DFT results

* glassy InGaZnO4, In atom (bonded to 5 O; 3.88 Å from the defect) at interstitial H (charge -1; as H on metal; nearest metals Ga at 1.6 Å, Zn at 1.8 Å, Ga at 2.9 Å, In at 3.0 Å and Ga at 3.2 Å): r²SCAN (remark: such values missed their lab check, which had only other elements; a learned potential made the glass; usually not the lowest form at this charge) ¹¹⁵In nuclear quadrupole coupling constant (C_Q) 267 MHz, quadrupole asymmetry parameter η 0.68
* glassy In2O3, In atom (bonded to 5 O; 3.44 Å from the defect) at interstitial H (charge +1; as a hydroxyl; nearest metals In at 2.5 Å, In at 2.6 Å, In at 2.9 Å, In at 3.1 Å and In at 3.3 Å): r²SCAN (remark: such values missed their lab check, which had only other elements; a learned potential made the glass; the structure isn't a minimum in HSE06) ¹¹⁵In nuclear quadrupole coupling constant (C_Q) 163 MHz, quadrupole asymmetry parameter η 0.31